the (010) FeMnB2 surface [Amm2, no. 38] (t_film = 4.3 Å) was studied in r2SCAN+rVV10, where its D(E) averaged from about 0.2 eV below to about 0.2 eV above E_F equals 0.336 states/eV per atom, its spin polarisation of the electronic states near the Fermi level equals 27.96 % and its largest atomic spin magnetic moment equals 3.328 μB. Within LDA, the (0001) SnPd6Ca2 surface [P-3m1, no. 164] (t_film = 11.9 Å) is found to have a D(E) averaged from about 0.2 eV below to about 0.2 eV above E_F of 0.308 states/eV per atom. Within SOGGA, a (11-20)-cut slab of Sn2Zn2LaMg2 (~9 Å thick, indexed on the ordered crystal's axes, outermost Mg replaced by In) is found to have a D(E) averaged from about 0.2 eV below to about 0.2 eV above E_F of 0.335 states/eV per atom. Within GGA-PBEsol, the (101) Ni3Pt2 surface [I4/mmm, no. 139] (t_film = 7.9 Å) is found to have a D(E) averaged from about 0.2 eV below to about 0.2 eV above E_F of 1.791 states/eV per atom, a spin polarisation of the electronic states near the Fermi level of -55.75 % and a largest atomic spin magnetic moment of 0.854 μB. The (110) surface of Cd4SnSe5 [I4/mmm] (11.4 Å film) was studied in GGA-PBEsol, where its D(E) averaged from about 0.2 eV below to about 0.2 eV above E_F equals 0.171 states/eV per atom. The (100) surface of LaAu2GaSi [P4/nmm] (6.5 Å film) was studied in HISS (remark: doubtful), where its D(E) averaged from about 0.2 eV below to about 0.2 eV above E_F equals 0.251 states/eV per atom. A (010) film of CrRh2 (about 14 Å thick ({10-10} on the underlying hexagonal axes)) was studied in HSE, where its D(E) averaged from about 0.2 eV below to about 0.2 eV above E_F equals 0.854 states/eV per atom. Within HSE, the (010) Sn4NiPd surface [P2_1/c, no. 14] (t_film = 13.9 Å) (remark: doubtful) is found to have a D(E) averaged from about 0.2 eV below to about 0.2 eV above E_F of 0.257 states/eV per atom.